First-principles data

| Crystal | Space group | Method | Elastic constant C33 [GPa] | Elastic constant C44 [GPa] | Poisson's ratio (Hill average) | Longitudinal speed of sound in a polycrystal [km/s] | Transverse speed of sound in a polycrystal [km/s] | Elastic Debye temperature [K] |
|---|---|---|---|---|---|---|---|---|
| VCr$_{2}$SiC$_{4}$ | P3m1, no. 156 | DFT-PBEsol | 268.9 | 63.59 | 0.363 | 8.185 | 3.799 | 586.3 |